Simulation summary

When Y4As3Te [Pmmm] is calculated with r²SCAN+rVV10, the formation energy is -1.79 eV per atom.
We ran r²SCAN+rVV10 on monoclinic Bi6SnCa2 [#12] and found that its formation energy is -0.32 eV per atom.